Calculated properties

According to PET-OMAD-S (machine-learned potential), MgLuScIn (F-43m) has a lowest zone-center optical phonon frequency (negative if imaginary) of 118.7 cm^-1.
According to MACE-MPA-0 (machine-learned potential), BaBi2O2SrTe3 (Cm) has an average volume per atom of 31 Å³/atom.
According to HSE06, IrSi2Ti (Pmc21) has a computed electronic band gap of 0.0 eV.
At the PET-MAD-S 1.6 (machine-learned potential) level, AlAs6BiIn6 (R3m) shows an average volume per atom of 29 Å³/atom.